the dissociation of adsorbed Ru(C₂H₅) into adsorbed Ru(CH₃CH) and H on Ru(101̄5) was studied in rev-vdW-DF2, where its C-H distance in the transition state (breaking bond) equals 1.62 Å, its magnitude of the transition state's imaginary frequency (rigid slab) equals 780 cm-1, its net Bader charge on the adsorbate in the transition state equals -0.23 e and its zero-point correction to the forward barrier equals -0.11 eV.